Calculated properties

| formula | space group | case | method | remark | result |
|---|---|---|---|---|---|
| hydroxylated monoclinic HfO2(-111), with 2.3 terminal OH, 2.3 bridging OH and 2.3 H2O per nm² | - | Hf atom (in C6H19HfN3; bonded to 3 N, and to 3 O of the surface) of reacted Hf(NMe2)4 (split into C6H19HfN3 (with H from the slab, on Hf and O) and C2H7N (with H from the slab, with no bond to the surface)), coverage 0.76 per nm² | PBEsol ΔSCF on r2SCAN+rVV10 geometries | not checked against measurements; other products may be lower; less sure for a transition metal in a compound | Hf 4f7/2 core-level binding energy shift relative to hafnium bonded to 4 nitrogen atoms in gas-phase tetrakis(dimethylamido)hafnium 0.50 eV |
| WC | P-6m2 | Fe on the W site, Δμi ≤ 0 and vacancy E_f ≥ 0 as the only bounds on the rich limits, no limits from other compounds | PBEsol on r2SCAN geometries | not checked against measurements | defect formation energy of dissolved Fe, W-rich chemical potentials, bulk Fe reference 1.92 eV; defect formation energy of dissolved Fe, C-rich chemical potentials, bulk Fe reference 1.43 eV |
| InGaZnO4 | P2/m | Mg on Zn's site next to Zn on Ga's site, with its cations ordered, net spin 1 μB at charge 0 and 0 μB at charge -1 | DD-r2SCAN | such values missed their lab check | structural relaxation energy of the q = 0 state from the atomic positions of the q = -1 state 0.92 eV; Huang–Rhys factor for lattice relaxation after the charge-state change -1 → 0, evaluated in charge state 0 27; effective harmonic phonon energy of the q = 0 potential energy curve in the 0/-1 configuration coordinate diagram 28 meV; structural relaxation energy of the q = -1 state from the atomic positions of the q = 0 state 1.23 eV; Huang–Rhys factor for lattice relaxation after the charge-state change 0 → -1, evaluated in charge state -1 33; effective harmonic phonon energy of the q = -1 potential energy curve in the 0/-1 configuration coordinate diagram 33 meV |
| a-InGaO (In:Ga = 1:1) | - | In atom (bonded to 6 O; to 5 O without the defect; 3.82 Å from the defect) at interstitial H (charge -1; as H on metal; nearest metals Ga at 1.8 Å, In at 2.1 Å, In at 2.3 Å, In at 3.0 Å and Ga at 3.3 Å) | r2SCAN | not checked against measurements; a learned potential made the glass; usually not the lowest form at this charge; without the cell's charged background, about 0.2 eV higher per unit of positive charge; with the core hole its sign may differ | initial-state ΔBE(In 1s) vs. the In mean in the defect-free film 0.14 eV; initial-state indium 1s core-electron binding energy minus that of the same atom without the defect -0.27 eV |
| Al3Sc | Pm-3m | Cu on Sc's site at the coherent twin boundary on (111), twinned by reflection | r2SCAN (VASP) | - | Bader charge on Cu at the site closest to the fault plane -1.1 e; minimum Cu–Al separation for the site nearest the fault plane 2.459 Å; off-center displacement of Cu at the site closest to the fault plane 0.58 Å; QTAIM charge of Cu at a site remote from the fault -0.7 e; distance from Cu to its nearest Al neighbor in the bulk-like region far from the fault 2.598 Å; distance of the Cu atom from its ideal site in the bulk-like region far from the fault 0.34 Å |
| OH-terminated anatase TiO2(001) (4.7 terminal OH nm⁻²) | - | C atom (bonded to 2 H, N and C) of intact adsorbed BuNH2, surface coverage 0.78 nm⁻² | HSE06 ΔSCF on r2SCAN+rVV10 geometries | the real surface's full reconstruction is left out; at best metastable, as a reacted form is lower | C 1s core ionization energy (relative to the vacuum level of the surface with no adsorbate, calibrated using one experimental peak) 291.50 eV |
| Ge(110), with one H on each top Ge atom | - | etch step (*Ge)(*GeH)2Ge(OH) + H2O(g) + H2O(g) → (*GeH)2Ge(OH)2 + *GeH + H2O(g) (H2O breaking the Ge-Ge back bond, with a second H2O as the proton's relay), 1.36 nm² cell | r2SCAN+rVV10 | - | dipole moment change Δμz per cell (z pointing out of the surface, after minus before the step, any volatile product removed) -0.07 e Å |
| F-covered monoclinic HfO2(-111), 18.3 F atoms/nm² | - | reaction Hf(py)2* + 4 F* → Hf vacancy + HfF4(py)2(g) (py = pyridine) at a top Hf atom (originally bonded to 6 F; already out on the surface, 6.3 Å from its lattice site), reconstructed surface, 1.31 nm² cell | r2SCAN+rVV10 | not checked against measurements; crowded by its periodic images; the surface has many rebuilt forms, and lower ones may exist; the surface is metastable, as it has a lower form | etch product desorption energy 3.99 eV |
| aqueous oxidation of the Si-H bond of SiH(CH3)2-H (a cluster model of hydrogen-rich SiC or SiCO) by peracetic acid | - | concerted oxidation with 3 additional explicit waters, etchant concentration 1 mol L⁻¹ | r2SCAN-D4/SMD//B3LYP-D4 | this method missed its lab check | G(reactant complex) − G(separated reactants) at 25 °C 22.5 kJ mol⁻¹; transition-state free energy at 25 °C referenced to infinitely separated reactants (Si–O and H–O bonds formed, Si–H and O–O bonds broken, 2 H transferred) 72.8 kJ mol⁻¹; free energy of the product complex with respect to the isolated reactants at 25 °C -409.2 kJ mol⁻¹ |
| Re | P63/mmc | Hf migration by the vacancy mechanism, on Re's site, paired with a vacancy of Re | PBEsol on r2SCAN geometries | not checked against measurements | Em in the (001) plane 1.76 eV; upper limit on the migration energy for diffusion in all three dimensions 1.88 eV; highest transition-state energy among the impurity hops, referenced to the ground-state impurity–vacancy complex 0.15 eV; vacancy–solute binding energy, positive for attraction 0.54 eV |
| HfSiO4 | I41/amd | F–H defect pair (F_O–H_i), charge -1, spin 1/2, about C1 symmetry, nucleus: O with 1 Si at 1.61 Å and 2 Hf at 2.20 Å, 2.2 Å from the atom with the most spin | r2SCAN on HSE06 geometries | this charge is never the stable one | local spin population from Voronoi analysis 0.036 electrons |
| bare bixbyite In2O3(111) | - | recoil ejection of In from the surface, In atom 0.87 Å below the topmost atom, with 5 In-O bonds to the surface, recoil along the outward surface normal, 1.78 nm² cell, 0 K | r2SCAN molecular dynamics | not checked against measurements; it probably comes clear as an ion, and the cost of making it neutral is counted; from the kinematics of one elastic head-on hit from behind, so not a sputtering threshold | lowest helium ion kinetic energy that can impart the threshold recoil 117 eV; lowest neon ion kinetic energy that can impart the threshold recoil 30.1 eV; lowest argon ion kinetic energy that can impart the threshold recoil 20.0 eV; lowest krypton ion kinetic energy that can impart the threshold recoil 15.7 eV; lowest xenon ion kinetic energy that can impart the threshold recoil 15.4 eV; minimum incident electron energy to transfer the threshold recoil energy 528 keV |
| amorphous In-Ga-Zn oxide (In:Ga:Zn = 10:1:1) | - | O atom (bonded to 3 In; 3.55 Å from the defect) at interstitial H (charge +1; as a hydroxyl; nearest metals Zn at 2.5 Å, In at 2.8 Å, In at 2.9 Å, In at 3.0 Å and In at 3.0 Å) | LAK on r2SCAN geometries | such values missed their lab check; a learned potential made the glass; the structure isn't a minimum in HSE06; includes a lasting rearrangement of the glass | ¹⁷O quadrupolar coupling constant C_Q 3.29 MHz |
| bare C54-TiSi2(001) | - | Zr atom (in C9H17N2Zr; bonded to 2 N and 5 C, and to 2 Si and Ti of the surface) of reacted ZrCp(NMe2)3 (split into C9H17N2Zr (on Si and Ti) and C2H6N (on Ti)), coverage 0.64 per nm² | RPBE ΔSCF on r2SCAN+rVV10 geometries | not checked against measurements; the thin slab distorts; the surface is metastable, as it has a lower form; other products may be lower; less sure for a transition metal in a compound | core-level Zr 3d5/2 binding-energy shift (relative to Zr bonded to 3 N and 5 C in gaseous ZrCp(NMe2)3, after adding the adsorbate-free surface's work function) -1.61 eV |
| (2×1) Si(100) with one iodine atom chemisorbed on each atom of the surface dimers | - | etch step (*Si)2(*SiI)SiI + F2(g) → (*Si)2SiIF + *SiIF (F2 breaking the Si-Si dimer bond), in-plane cell area of 1.18 nm² | r2SCAN+rVV10 | a ligand bridges two atoms, which the equation doesn't show; includes the strain of a crowded layer; its k-points omit Γ, so the gap may be too wide | vacuum-referenced energy of the slab's highest occupied state after reaction and desorption of any volatile product -5.52 eV; bottom of the slab's unoccupied states relative to vacuum at the end of the step, with any evolved gas removed -4.13 eV |
| amorphous In-Ga-Zn oxide (In:Ga:Zn = 1:4:1) | - | O atom (bonded to 2 In and 1 Ga; 3.74 Å from the defect) at an O vacancy (charge +2; the missing O was bonded to 1 In and 2 Ga; nearest metals Ga at 2.1 Å, In at 2.1 Å, Ga at 2.6 Å, Ga at 3.0 Å and In at 3.5 Å) | LAK on r2SCAN geometries | such values missed their lab check; a learned potential made the glass | ¹⁷O quadrupolar coupling constant C_Q 3.18 MHz |
| beta-Si3N4 | P63/m | O–O defect pair (O_i–O_i), N↑ − N↓ equivalent to 1 μB at q = -1 and 0 μB at q = -2 | HSE06 | such values missed their lab check | structural relaxation energy of the q = -1 state from the atomic positions of the q = -2 state 1.55 eV; Huang–Rhys factor for lattice relaxation after the charge-state change -2 → -1, evaluated in charge state -1 37; effective harmonic phonon energy of the q = -1 potential energy curve in the -1/-2 configuration coordinate diagram 37 meV; structural relaxation energy of the q = -2 state from the atomic positions of the q = -1 state 1.49 eV; Huang–Rhys factor for lattice relaxation after the charge-state change -1 → -2, evaluated in charge state -2 33; effective harmonic phonon energy of the q = -2 potential energy curve in the -1/-2 configuration coordinate diagram 41 meV |
| α-cristobalite SiO2(101) with 4.9 single silanols per nm² | - | reaction O-Hf(OiPr)3* → O-Hf(OH)(OiPr)2* + MeCH=CH2 (alkene elimination; following O-H* + Hf(OiPr)4 → O-Hf(OiPr)3* + iPrOH; the grafted Hf is bonded to one O and one OH of the surface), 1.63 nm² cell | rev-vdW-DF2//r2SCAN+rVV10 | not checked against measurements | energy barrier 1.52 eV; reverse activation barrier Ea,r with respect to the adsorbed products 0.99 eV |
| aqueous reaction Si(OH)F2-NHSiH3 + F⁻ + NH4⁺ (Si–N cleavage, silicon nitride cluster model) | - | 3 additional explicit water molecules, 1 M preassociated etchant, associative pathway | ωB97M-V/C-PCM//B3LYP-D4 | this method missed its lab check | G(reactant complex) − G(separated reactants) at 25 °C 11.4 kJ mol⁻¹; ΔG‡(TS1) vs. separated reactants (Si–F formation, 25 °C) 23.2 kJ mol⁻¹; free-energy difference at 25 °C (first intermediate, an adduct, minus separated reactants) -14.0 kJ mol⁻¹; TS2 free energy vs. free reactants (2 H transfers, 25 °C) 30.8 kJ mol⁻¹; G_rel of intermediate 2 (adduct, 25 °C, reference: reactants at infinite separation) 10.0 kJ mol⁻¹; G_rel of the 3rd intermediate (adduct, T = 25 °C, zero at isolated reactants) 19.0 kJ mol⁻¹ |
| gaseous SnCl4(NHMe2) | - | name: tetrachloro(dimethylamine)tin | binary-encounter-Bethe (BEB) theory on G0W0 levels//ωB97X-D3(BJ) | not checked against measurements | incident electron energy at maximum ionization cross section 69 eV |
| a-GaZnO (Ga:Zn = 2:1) | - | Zn atom (bonded to 5 O; 2.66 Å from the defect) at interstitial H (charge -1; as a hydroxyl; nearest metals Ga at 2.4 Å, Zn at 2.7 Å, Ga at 2.7 Å, Ga at 3.0 Å and Zn at 3.1 Å) | r2SCAN | not checked against measurements; a learned potential made the glass; metals trap two of the electrons; without the cell's charged background, about 0.2 eV higher per unit of positive charge; with the core hole its sign may differ | initial-state ΔBE(Zn 1s) vs. the Zn mean in the defect-free film -0.11 eV; initial-state zinc 1s core-electron binding energy minus that of the same atom without the defect -0.01 eV |
| interstitial H near the interfaces of the Si(001)/SiO2/Hf0.5Zr0.5O2 stack | - | in a-SiO2 at a distance of 0.7 Å from interface 1, where the upper Si(001) surface meets SiO2, attached to 2 Si when q = +1 and 1 Si when q = -1 | r2SCAN | one site in one model; a metastable level in HSE06; its rebonding leaves an atom further out short of a bond; not converged with the cell's size; its depth differs with its charge; the same calculation in HSE06 missed its lab check | thermodynamic transition level ε(0/-1) relative to the Si valence band maximum 0.39 eV |
| the reaction MoCp(CO)2(NO)* → Mo(cyclo[CCHCHCHCH])(CO)2(NO)* + H* on Mo(110) precovered with 9.1 CO per nm² | - | 1.75 nm² cell | rev-vdW-DF2 | this method missed its lab check on clean surfaces' barriers; the barrier may be too high, as the path starts above the reactants' lowest state; the layer rearranges into a higher form than its reference, and a lower one may exist; any barrier to entering the layer is left out | apparent activation energy relative to the gas-phase reactant -2.30 eV |
| NbP | I41md | NbAs-type structure, in tension along [001], other stresses relaxed | PBEsol | not checked against measurements | critical engineering strain εc at peak tensile stress 35 % |